DFT results

At the r²SCAN+D3(BJ)+SOC level, the (010) surface of orthorhombic francium lithium arsenide FrLi$_2$As (Pmmn, orthorhombic) (14.1 Å film) shows a conduction band minimum below the vacuum level of 1.77 eV.

According to MACE-MPA-0 (machine-learned potential), monoclinic Zr-Ti-Co compound Zr$_7$TiCo$_4$ (C2/m, monoclinic) (close pair) has a pair binding energy (negative = bound) of -0.079 eV.

At the PBEsol level, a neutral Nb-on-Al antisite in Nb2RhAl3 (P63/mmc) (36-atom cell, from the pure elements) shows a formation enthalpy of 1.29 eV.

According to r²SCAN, monoclinic potassium lanthanum bismuth selenide K$_2$LaBiSe$_4$ (P2/m, monoclinic) (remark: doubtful) has a m$_e$* of 0.37 m₀.

According to TPSS, Sn-site Sb in tetragonal Sc-Ru-Pt-Sn compound ScRuPtSn (I-4m2, tetragonal) (1 in 8) has a mean density of states in a window of roughly ±0.4 eV centred on E$_F$ of 0.311 states/eV per atom.

According to rev-vdW-DF2, PdNb2Te4Se2 (Cm) (remark: doubtful: it includes the strain energy of another functional's geometry) has an E$_f$ of -0.45 eV/atom.

According to BEEF-vdW, Si-site Pb in L21 ZrFe$_2$Si (1 in 8) has a calculated maximum gap around the Fermi energy of 0.283 eV and a calculated HOMO-LUMO gap of 0.283 eV.

At the vdW-DF level, trigonal Co-Sn compound CoSn$_8$ (P31m, trigonal) shows a mean density of states in a window of roughly ±0.4 eV centred on E$_F$ of 0.578 states/eV per atom.